Computed values

r2SCAN on HSE06 geometries run on C (space group Fd-3m), Rh on C's site, charge 0, spin 1/2, about C3v symmetry, nucleus: C with 4 C at 1.52 to 1.55 Å, 5.44 Å from the atom with the most spin, mean of 3 alike (remark: in a test radical the isotropic part was over 25% off the all-electron value) finished: isotropic ¹³C hyperfine coupling a = 12.8 MHz, axial ¹³C hyperfine coupling b (A∥ = a + 2b) = 1.18 MHz
DD-PBE0 on HSE06 geometries run on 4H-SiC (space group P63mc, #186), C-Ga pair (C_{Si}–Ga_{Si}), 4H polytype, charge 0, spin 1/2, on the hexagonal site of Si and the quasi-cubic site of Si, about Cs symmetry, nucleus: C with 3 Si at 1.85 to 1.88 Å and 1 Ga at 1.98 Å, 3.28 Å from the atom with the most spin, mean of 2 alike finished: isotropic ¹³C hyperfine coupling a = 5.19 MHz, axial ¹³C hyperfine coupling b (A∥ = a + 2b) = 7.28 MHz, net spin on the atom (in its Voronoi cell) = 0.067 electrons